SevenNet-l3i5 (machine-learned potential) run on CuF₂K (space group P4/mmm) finished: E_f = -1.69 eV per atom